Simulation summary

Within PBE+D3(BJ), SbSe3 (space group P4/mmm, tetragonal) (in the unit cell of AgSe3) is found to have an average DOS within approximately ±0.2 eV of the Fermi level of 0.494 states/eV per atom and a mean Fermi velocity ⟨vF⟩ of 11.88 10⁵ m/s.
Within DFT-PBE, Mg2CuO3 (space group Immm) (-0.8% uniaxial strain along [010]) is found to have an average DOS within approximately ±0.2 eV of the Fermi level of 0.512 states/eV per atom, a spin polarization near the Fermi level of -62.06 %, a highest spin moment of any atom of 0.545 μB, a strain energy per atom of 0.482 meV atom⁻¹ and an axial stress under uniaxial loading (tensile positive) of -1.158 GPa.